DFT results

gaseous Ti(NMe2)2, name: bis(dimethylamido)titanium | binary-encounter-Bethe (BEB) theory on Hartree-Fock orbitals with an ωB97M-V threshold (remark: not checked against measurements; Hartree-Fock's electronic state may differ from DFT's) | total electron-impact ionization cross section at 8 eV: 0.427 Å² | total electron-impact ionization cross section at 10 eV: 1.09 Å² | total electron-impact ionization cross section at 12 eV: 2.02 Å² | total electron-impact ionization cross section at 15 eV: 3.84 Å² | total electron-impact ionization cross section at 20 eV: 7.87 Å² | total electron-impact ionization cross section at 30 eV: 13.8 Å²
surface step CCHC(C)O* + O* → CCC(C)O* + OH* on the (110) face of molybdenum | rev-vdW-DF2 (remark: this method missed its lab check) | activation barrier from the separately adsorbed reactants: 2.09 eV
AsFBr → AsBr + F (gas phase) | ωB97M-V//ωB97X-D3(BJ) (remark: not checked against measurements) | bond dissociation energy at 0 K: 4.33 eV
scission of surface-bound CH2NC into surface-bound CH2 and CN on W(110) | RPBE//rev-vdW-DF2 | activation barrier from the adsorbed reactant: 0.60 eV
3C-carborundum, Cu in an interstitial position, charge state +1 | DFT-r2SCAN | on-site force constant of Cu (in any direction): 15.0 eV/Å²
Al-terminated L12 Al3Sc(100) with a flat, clean surface, primitive surface unit cell | r2SCAN + Boltzmann transport (remark: this method missed its lab check on pure metals) | diffuseness 1 - p of electron scattering (share of drift momentum lost, 0 if specular): 0.013 | added resistivity times thickness per surface of a thick film: 0.36 μΩ cm nm | diffuseness 1 - p of electron scattering (share of drift momentum lost, 0 if specular) (before relaxation): 0.020 | added resistivity times thickness per surface of a thick film (if it were fully diffuse): 26.80 μΩ cm nm
the gas-phase dissociative ionization e⁻ + FeI2 → FeI + I⁺ + 2 e⁻ | ωB97M-V//ωB97X-D3(BJ) (remark: not checked against measurements; includes a large, rough spin-orbit shift; a ground state's spin is unsure) | thermochemical threshold energy at 0 K: 13.75 eV
wurtzite ZnO with 4.17% Be on the cation sublattice, cell and ions relaxed to zero stress, single Zn46Be2O48 SQS cell | DFT-PBEsol (remark: not checked against measurements) | static permittivity perpendicular to c (at fixed strain): 9.82 | static permittivity along c (at fixed strain): 10.64
H-covered In0.5Ga0.5P(001)-2×2, gain peak (mostly the symmetric P-H stretch of PH2 bonded to P) in the infrared difference spectrum (after less before, reacting groups only, field normal to the surface, 20 cm-1 line width) of the step PH3(g) + H* → PH2* + H2(g) (at a surface P atom; with one H on each dimer), cell area 1.3 nm² | r2SCAN+rVV10 (remark: the product may have lower forms) | harmonic wavenumber: 2365 cm-1
T-phase (P42/nmc) HfO2 (101) film with 6 layers of metal ions and vacuum on both sides, Miller indices based on a 3.6 × 3.6 × 5.2 Å unit cell, unpassivated, 2 In_Hf + 1 V_O per 45 Å² cell, In in the first subsurface cation layer | r2SCAN+rVV10 (remark: not checked against measurements; the doped film is only metastable) | solution energy (taking up bixbyite In2O3 and giving off monoclinic HfO2): 0.142 eV per In | change on doping in the vacuum-level step (face near the dopants minus far face): -0.92 eV
H2* → 2 H* on Zn-precovered Ir(111) (15.5 Zn/nm²), surface cell area 1.03 nm² | RPBE//rev-vdW-DF2 (remark: only an estimate, as no saddle converged; the clean surface's value is doubtful; it binds differently on the clean surface) | energy of the transition state less that on the clean surface, both relative to the gas: 1.55 eV
tantalum trialuminide in I4/mmm, No. 139, disorder due to antisite defects, D0_22 phase, LRO parameter η = 0.75, 1 = fully ordered, 0 = fully disordered | DFT-PBEsol | density of states at the Fermi level: 0.36 states/(eV atom) | energy above the perfect crystal: 0.122 eV/atom
gaseous PBr3, name: phosphorus tribromide | CCSD(T)//ωB97X-D3(BJ) | vertical ionization energy: 9.87 eV
amorphous In-Ga-O with In:Ga = 3:1, In atom (bonded to 6 O at 2.09 to 2.55 Å), quenched structure 1, no defects | HSE06 on r2SCAN geometries (remark: such values missed their lab check, which had only other elements; a learned potential made the glass) | quadrupole coupling C_Q of ¹¹⁵In: 345 MHz
Li5Ni3N3 in P-62m, No. 189, r2SCAN lattice parameters and atomic positions | LAK + Boltzmann transport with a constant mean free path (remark: not checked against measurements) | transverse orbital magnetoresistance Δρ/ρ (averaged over three axes, with field times mean free path at 100 T nm): 1.4 % | transverse orbital magnetoresistance Δρ/ρ (averaged over three axes, with field times mean free path at 1000 T nm): 70 % | longitudinal orbital magnetoresistance Δρ/ρ (averaged over three axes, with field times mean free path at 100 T nm): 0.96 % | longitudinal orbital magnetoresistance Δρ/ρ (averaged over three axes, with field times mean free path at 1000 T nm): 36 %
NH2- and H-passivated Si(100)-2×1 (one of each per dimer, NH2 lining one side of the row and H the other), surface N atom (bonded to 2 H and Si, and to Hf of the adsorbate; level with the adsorbate-free surface's top heavy atom; one of 2 alike) beside intact adsorbed HfCl4, surface coverage 0.85 nm⁻² | r2SCAN+rVV10 | bond length N-H: 1.02 Å | bond length N-Si: 1.80 Å | bond length N-Hf (to the adsorbate): 2.41 Å
CH3CH2CH_ad → CH3CH2C_ad + H_ad on TiSi2(021) (C49 phase, Si termination, axes b > c > a) | harmonic transition-state theory on RPBE//rev-vdW-DF2 | log10 of the forward rate constant in s⁻¹ (200 °C): 5.7 | log10 of the forward rate constant in s⁻¹ (300 °C): 7.0 | log10 of the forward rate constant in s⁻¹ (400 °C): 7.9 | log10 of the backward rate constant in s⁻¹ (300 °C, per site at unit coverages): 4.5
rearranged amorphous SiO2 with free OH groups after adsorption of 4.1 HCl/nm², removal of one surface atom as SiCl4(g), 1.45 nm² surface cell | r2SCAN+rVV10 (remark: not checked against measurements; a rebuilt layer, which a real surface needn't reach; an upper bound; one patch of a glass that a learned potential made) | removal energy (at the easiest site found, with any ligands taken from the surface): 5.96 eV
β-Si3N4(0001) with surface densities of 6.0 nm⁻² for NH2 and 6.0 nm⁻² for NH, band of the twist of NH2 bonded to Hf and Si (mixed with the wag of NH2 bonded to Hf and Si; 2 modes per cell) at the reacting site before the step N-HfCl3* + NH3 → N-HfCl2(NH2)* + HCl (earlier: HfCl4 binds at N-H and loses Cl as HCl), cell area 1.5 nm² | r2SCAN+rVV10 (remark: not checked against measurements) | infrared intensity (per cell, field normal to the surface): 15 km/mol
Br2 surface species on an MoSi2(112) slab (tetragonal, Si-terminated) | RPBE//rev-vdW-DF2 (remark: the same calculation in rev-vdW-DF2 missed its lab check on binding energies) | harmonic free energy of adsorption at 10 Pa (200 °C): 0.11 eV | harmonic free energy of adsorption at 10 Pa (300 °C): 0.34 eV | harmonic free energy of adsorption at 10 Pa (400 °C): 0.56 eV
bixbyite diindium trioxide, Al in an interstitial position, q = +3, without phonon-carrier scattering | r2SCAN + T-matrix and Boltzmann transport (remark: this method missed its lab check on dopants that give free carriers; the defect's scattering is probably a little low) | lattice thermal conductivity at 300 K (1e17 defects/cm³): 13.4 W/(m K) | lattice thermal conductivity at 300 K (1e18 defects/cm³): 13.3 W/(m K) | lattice thermal conductivity at 300 K (1e19 defects/cm³): 12.5 W/(m K) | lattice thermal conductivity at 300 K (1e20 defects/cm³): 8.84 W/(m K)
reaction YH2(OH)(g) → YH2(g) + OH(g) | PBE0-D3(BJ)//ωB97X-D3(BJ) (remark: not checked against measurements) | bond dissociation energy at 0 K: 5.43 eV
amorphous InGaZnO4 of low density (5.53 g/cm³), H atom (neighbours Ga at 1.62 Å (which has 4 O), Zn at 2.02 Å (4 O); nearest O at 2.44 and 2.46 Å) at interstitial H (charge -1; as H on metal; nearest metals Ga at 1.6 Å, Zn at 2.0 Å, Ga at 2.6 Å, Zn at 3.1 Å and In at 3.2 Å) | LAK on r2SCAN geometries (remark: such values missed their lab check, which had only other elements; a learned potential made the glass; usually not the lowest form at this charge) | quadrupole coupling C_Q of ²H: 0.057 MHz | field-gradient asymmetry η: 0.46
HfO2:Al (Pca2₁, Al on 12.5% of cation sites, 3.12% of O sites vacant for charge balance), dopants filling adjacent (010) cation planes in turn, Pbcm-mediated uniform switching, O displaced through the metal planes, Hf28Al4O62 supercell, no external stress | DFT-r2SCAN (remark: not checked against measurements; includes an atom's hop to another site) | switching barrier: 201.4 meV per formula unit | energy of the reversed state relative to the start, with the dopants left in place: 0.8 meV per formula unit | spontaneous polarization (half the charge switched along c): 74.8 μC/cm²